Simulation summary

formula, case, theory, remark, shortest lattice parameter of the pseudocubic cell [Å], intermediate edge length of the pseudocubic cell [Å], longest pseudocubic lattice parameter [Å]
monoclinic (P21/c) ZrO2 with Sr on 3.12% of the cation sites and compensating vacancies on 1.56% of the O sites, "clamped to the polar phase's (111) plane at +2% biaxial strain, in its own lowest orientation, one quasi-random Zr31SrO63 cell", r2SCAN, not checked against measurements, 4.999, 5.172, 5.360
"Hf0.5Zr0.5O2:Al,Ta (6.25 and 6.25 cat%, respectively) in the monoclinic P21/c phase", "stress-free, one quasi-random Hf14Zr14Al2Ta2O64 cell", HSE06, not checked against measurements, 5.106, 5.131, 5.311
ZrO2 with the monoclinic P21/c crystal structure, "clamped to the polar phase's (101) plane at +1% biaxial strain, in its own lowest orientation", r2SCAN+rVV10, not checked against measurements, 5.048, 5.111, 5.326
"non-polar orthorhombic (Pbcn) Hf0.5Zr0.5O2 with Sc on 6.25% of the cation sites, compensating vacancies on 1.56% of the O sites and uncompensated vacancies on 1.56% of the O sites", "stress-free, one quasi-random Hf15Zr15Sc2O62 cell", r2SCAN, not checked against measurements; an electronic state is unsure, 4.961, 5.227, 5.706
"Sc-doped m-ZrO2 (P21/c), 18.8 cat% Sc, with 4.69% compensating O vacancies", "stress-free, one quasi-random Zr26Sc6O61 cell", LDA, not checked against measurements, 5.106, 5.140, 5.233
"antipolar orthorhombic (Pbca) ZrO2 doped with 12.5 cat.% La, charge-compensated by oxygen vacancies on 3.12% of the O sites", "stress-free, one quasi-random Zr28La4O62 cell", r2SCAN, not checked against measurements, 5.147, 5.203, 5.272
Pbca-HfO2 (antipolar orthorhombic polymorph), "clamped to the polar phase's (111) plane at -1% biaxial strain, in its own lowest orientation", PBEsol, not checked against measurements, 4.980, 5.027, 5.201
"Te-doped m-HfO2 (P21/c), 3.12 cat% Te", "stress-free, one quasi-random Hf31TeO64 cell", LDA, not checked against measurements, 5.061, 5.144, 5.233
"monoclinic (P21/c) HfO2 with Si on 6.25% of the cation sites, with the dopants filling adjacent cation planes in turn, normal to the polar phase's b axis", "stress-free, Hf30Si2O64 cell", HSE06, not checked against measurements, 5.100, 5.120, 5.332
"Mg-doped m-Hf0.5Zr0.5O2 (P21/c), 6.25 cat% Mg, with 3.12% compensating O vacancies", "stress-free, one quasi-random Hf15Zr15Mg2O62 cell", r2SCAN+rVV10, not checked against measurements, 5.124, 5.163, 5.291
Ce-doped antipolar orthorhombic Pbca Hf0.5Zr0.5O2 with 6.25% of the cation sites occupied by Ce, "clamped to the polar phase's (001) plane at -1% biaxial strain, in its own lowest orientation, one quasi-random Hf15Zr15Ce2O64 cell", r2SCAN+rVV10, not checked against measurements, 5.016, 5.117, 5.218
"tetragonal (P42/nmc) ZrO2 with La on 6.25% of the cation sites, Al on 6.25% of the cation sites and compensating vacancies on 3.12% of the O sites", "stress-free, one quasi-random Zr28La2Al2O62 cell", HSE06, "not checked against measurements; the tetragonal cell is distorted, and is tetragonal only on average", 5.109, 5.116, 5.180
tetragonal P42/nmc ZrO2 with Ga substituting 6.25% of the cation sites and charge-compensating vacancies on 1.56% of the O sites, "clamped to the polar phase's (111) plane at +1% biaxial strain, in its own lowest orientation, one quasi-random Zr30Ga2O63 cell", r2SCAN, not checked against measurements, 5.097, 5.099, 5.243
"titanium-doped o-HfO2 (Pbcn), dopant content 6.25% of cation sites", "clamped to the polar phase's (111) plane at +2% biaxial strain, in its own lowest orientation, one quasi-random Hf30Ti2O64 cell", r2SCAN, not checked against measurements, 4.982, 5.168, 5.558
"antipolar orthorhombic (Pbca) ZrO2 doped with 18.8 cat.% Gd, charge-compensated by oxygen vacancies on 4.69% of the O sites", "stress-free, one quasi-random Zr26Gd6O61 cell", r2SCAN+rVV10, not checked against measurements; the antipolar phase is strongly distorted; a more distorted form of the stress-free antipolar phase is lower, 5.109, 5.171, 5.272
tetragonal (P42/nmc) Hf0.5Zr0.5O2 with Ga on 6.25% of the cation sites and compensating vacancies on 1.56% of the O sites, "clamped to the polar phase's (001) plane at +1% biaxial strain, in its own lowest orientation, one quasi-random Hf15Zr15Ga2O63 cell", r2SCAN+rVV10, "not checked against measurements; the tetragonal cell is distorted, and is tetragonal only on average; the atoms moved further after the cell was relaxed, which leaves some stress", 5.042, 5.077, 5.296
tetragonal P42/nmc ZrO2 with Mn substituting 9.38% of the cation sites and charge-compensating vacancies on 4.69% of the O sites, "stress-free, one quasi-random Zr29Mn3O61 cell", HSE06, not checked against measurements; an electronic state is unsure, 5.079, 5.082, 5.142
Si-doped antipolar orthorhombic Pbca ZrO2 with 6.25% of the cation sites occupied by Si, "clamped to the polar phase's (001) plane at -2% biaxial strain, in its own lowest orientation, one quasi-random Zr30Si2O64 cell", r2SCAN, not checked against measurements, 4.958, 5.124, 5.222
dual cation-doped m-ZrO2 (P21/c) with Al on 3.12% and Sc on 3.12% of cation sites and charge-compensating vacancies on 1.56% of O sites, "stress-free, one quasi-random Zr30AlScO63 cell", r2SCAN+rVV10, not checked against measurements, 5.131, 5.211, 5.276
"Ca-doped m-Hf0.5Zr0.5O2 (P21/c), 3.12 cat% Ca, with 1.56% compensating O vacancies", "clamped to the polar phase's (001) plane at 0% biaxial strain, in its own lowest orientation, one quasi-random Zr16Hf15CaO63 cell", r2SCAN, not checked against measurements, 5.056, 5.269, 5.309
tetragonal (P42/nmc) HfO2 with Ge on 18.8% of the cation sites, "stress-free, one quasi-random Hf26Ge6O64 cell", LDA, "not checked against measurements; the tetragonal cell is distorted, and is tetragonal only on average", 4.943, 4.976, 5.170
"Er-doped m-Hf0.5Zr0.5O2 (P21/c), 6.25 cat% Er, with 1.56% compensating O vacancies", "clamped to the polar phase's (111) plane at 0% biaxial strain, in its own lowest orientation, one quasi-random Hf15Zr15Er2O63 cell", r2SCAN+rVV10, not checked against measurements; the monoclinic phase is strongly distorted, 5.097, 5.184, 5.372
monoclinic (P21/c) ZrO2 with Cd on 3.12% of the cation sites and compensating vacancies on 1.56% of the O sites, "stress-free, one quasi-random Zr31CdO63 cell", HSE06, not checked against measurements, 5.158, 5.201, 5.330
Ge-doped antipolar orthorhombic Pbca ZrO2 with 6.25% of the cation sites occupied by Ge, "clamped to the polar phase's (111) plane at -3% biaxial strain, in its own lowest orientation, one quasi-random Zr30Ge2O64 cell", LDA, not checked against measurements, 4.929, 4.969, 5.146